Simulation summary

* Zr (P6$_{3}$/mmc), dissolved Fe: PBEsol on r²SCAN geometries (remark: the same calculation in r2SCAN missed its lab check on differences between solutes) equilibrium E$_{a}$ for diffusion via vacancies, from the ground-state site 3.09 eV
* Hf (P63/mmc), dissolved Cd: optB86b-vdW on r²SCAN geometries (remark: the same calculation in r2SCAN missed its lab check on differences between solutes) equilibrium E$_{a}$ for diffusion via vacancies, from the ground-state site 3.15 eV
* Ta (Im-3m), dissolved Os: optB86b-vdW on r²SCAN geometries (remark: the same calculation in r2SCAN missed its lab check on differences between solutes) equilibrium E$_{a}$ for diffusion via vacancies, from the ground-state site 5.04 eV
* Re (P63/mmc), dissolved Ge: optB86b-vdW on r²SCAN geometries (remark: the same calculation in r2SCAN missed its lab check on differences between solutes) equilibrium E$_{a}$ for diffusion via vacancies, from the ground-state site 4.67 eV
* Mo (Im$\bar{3}$m), dissolved Y: optB86b-vdW on r²SCAN geometries (remark: the same calculation in r2SCAN missed its lab check on differences between solutes) equilibrium E$_{a}$ for diffusion via vacancies, from the ground-state site 3.87 eV